{"formula": "orthorhombic BaAu2GeSe4", "sg": "I222", "xc": "r2SCAN+rVV10", "formation enthalpy [eV/atom]": -0.8}
{"formula": "orthorhombic Yb2Ni3B6", "sg": "Cmmm", "xc": "r²SCAN", "formation enthalpy [eV/atom]": -0.5}
{"formula": "tetragonal PbZr3O8", "sg": "I-42m", "xc": "r²SCAN", "formation enthalpy [eV/atom]": -3.0}
{"formula": "ZnInPS", "sg": "R3m", "xc": "r²SCAN", "formation enthalpy [eV/atom]": -0.6}